compound & space group & theory & remark & result \\
\hline
AlN & F-43m & DFT (r2SCAN) & signs depend on the cell's orientation & ionic contribution to the Pockels coefficient r$_{41}$ 0.77 pm/V \\
zinc-blende AlP & F-43m & DFT (r2SCAN) & signs depend on the cell's orientation & ionic contribution to the Pockels coefficient r$_{41}$ 0.47 pm/V \\
ZnAl$_{2}$GeN$_{4}$ & I$\bar{4}$2m & DFT (r2SCAN) & signs depend on the cell's orientation & ionic contribution to the Pockels coefficient r$_{41}$ -0.57 pm/V; ionic contribution to the Pockels coefficient r$_{63}$ -0.52 pm/V \\
disilicon dinitride oxide & Cmc2$_{1}$ & DFT (r2SCAN) & signs depend on the cell's orientation & ionic contribution to the Pockels coefficient r$_{42}$ -0.12 pm/V; ionic contribution to the Pockels coefficient r$_{33}$ -0.01 pm/V \\
GaSi3C3N & Pm & DFT (r2SCAN) & signs depend on the cell's orientation & ionic contribution to the Pockels coefficient r$_{62}$ -0.21 pm/V; ionic contribution to the Pockels coefficient r$_{53}$ -0.24 pm/V; ionic contribution to the Pockels coefficient r$_{21}$ -0.37 pm/V; ionic contribution to the Pockels coefficient r$_{11}$ 0.73 pm/V; ionic contribution to the Pockels coefficient r$_{33}$ 0.01 pm/V; ionic contribution to the Pockels coefficient r$_{31}$ -0.42 pm/V \\